Computed values

Compound & Symmetry & Case & Method & Remark & Solute–vacancy binding energy (positive = attractive) [eV] \\
\hline
NbN (niobium nitride) & P$\bar{6}$m2 & platinum diffusion by exchange with a vacancy, N-site substitutional–vacancy pair, vacancy also on the N site & optB86b-vdW on r²SCAN geometries & not checked against measurements & 0.78 \\